monoclinic W₉O₂₅Cl₄ (space group Pc)
functional: r2SCAN meta-GGA
E_f: -2.2 eV/atom